ωB97X-D3(BJ) gives the gas-phase oxidative addition of NH₃ to MoCl₄ to form MoH(NH₂)Cl₄ an entropy of activation at 298 K and 1 bar (singlet pathway, from separated reactants) of -158.2 J/(mol K) and a ZPE contribution to ΔH‡ relative to the separated reactants on the singlet surface of 1.3 kJ mol⁻¹.
ωB97X-D3(BJ) gives the gas-phase reaction Hf(CH3O)3Cp + SiH3OH → Hf(OSiH3)(CH3O)3 + CpH (second reactant: a molecular model of a lone silanol, in its smallest model; surface modeled: silica) an entropy of activation at 298 K and 1 bar (singlet pathway, from separated reactants) of -179.2 J/(mol K) and a ZPE contribution to ΔH‡ relative to the separated reactants on the singlet surface of -8.4 kJ mol⁻¹.